DFT results

AlBAs2 [P-4m2], +1.5% biaxial strain in the (001) plane, other dimensions held by PBEsol+D3(BJ) -> energy relative to the unstrained structure 5.293 meV/atom, mean in-plane stress (negative in compression) 3.174 GPa
c-boron phosphide, -0.8% [001] uniaxial strain by GFN1-xTB (tight binding) -> energy relative to the unstrained structure 0.618 meV/atom, longitudinal stress in uniaxial tension (+) or compression (−) -2.086 GPa
BeZnGe2As4 [I-4, No. 82], -0.5% [110] uniaxial strain by SevenNet-l3i5+D3(BJ) (machine-learned potential) -> energy relative to the unstrained structure 0.118 meV/atom, longitudinal stress in uniaxial tension (+) or compression (−) -0.368 GPa
yttrium dialuminide [P6/mmm, No. 191], biaxial ε∥ = +1%, (0001) plane by MS-B86bl (remark: doubtful) -> energy relative to the unstrained structure 1.634 meV/atom
W [Im-3m], +0.75% uniaxial strain along [110] by PET-MAD-S 1.6 (machine-learned potential) -> energy relative to the unstrained structure 0.790 meV/atom, longitudinal stress in uniaxial tension (+) or compression (−) 2.229 GPa
Ga2TeS [P-3m1, No. 164], [1-100]–[0001] shear strain: +2.25% by r2SCAN+D3(BJ) -> energy relative to the unstrained structure 0.420 meV/atom, shear stress σs 0.228 GPa
zinc-blende gallium nitride, (110) biaxial strain, ε∥ = +2.4%, ε⊥ = 0 by GGA-PBEsol -> energy relative to the unstrained structure 17.65 meV/atom, mean in-plane stress (negative in compression) 10.01 GPa
In3GaP3As [Pm, No. 6], (001) biaxial strain, ε∥ = -2.25%, ε⊥ = 0 by DFT-LDA -> energy relative to the unstrained structure 13.92 meV/atom, mean in-plane stress (negative in compression) -4.199 GPa
lanthanum niobate [I41/a, No. 88], uniaxial strain ∥ [001]: +3%, transverse dimensions constant by SOGGA -> energy relative to the unstrained structure 5.348 meV/atom, longitudinal stress in uniaxial tension (+) or compression (−) 4.511 GPa
silver aluminum sulfide [R-3m, No. 166], -1.2% [1-100] uniaxial strain by r2SCAN meta-GGA -> energy relative to the unstrained structure 0.896 meV/atom, longitudinal stress in uniaxial tension (+) or compression (−) -1.176 GPa
CsRbNa2Ti2O6 [Amm2, No. 38], +2.4% [100] uniaxial strain by r2SCAN+D3(BJ) -> energy relative to the unstrained structure 5.625 meV/atom, longitudinal stress in uniaxial tension (+) or compression (−) 4.967 GPa
Cs2Ga2As2O [C2/m], +6.75% shear strain between [100] and [010] by r2SCAN meta-GGA -> energy relative to the unstrained structure 8.946 meV/atom, shear stress σs 1.583 GPa
Al2PAs [P-4m2, No. 115], -1.2% [001] uniaxial strain by GGA-PBEsol -> energy relative to the unstrained structure 0.738 meV/atom, longitudinal stress in uniaxial tension (+) or compression (−) -0.896 GPa
Sn2Ge3SiN8 [R3m], +0.75% uniaxial strain along [0001] by PET-OMat-S (machine-learned potential) -> energy relative to the unstrained structure 0.699 meV/atom, longitudinal stress in uniaxial tension (+) or compression (−) 2.699 GPa
La2Mn2O3Te2 [I4/mmm, No. 139], biaxial ε∥ = -2.4%, (100) plane by r2SCAN meta-GGA -> energy relative to the unstrained structure 9.659 meV/atom, mean in-plane stress (negative in compression) -3.301 GPa
Au2AgNiIn2 [C2, No. 5], (010) biaxial strain, ε∥ = +3%, ε⊥ = 0 by PET-OMat-S (machine-learned potential) -> energy relative to the unstrained structure 17.76 meV/atom, mean in-plane stress (negative in compression) 4.555 GPa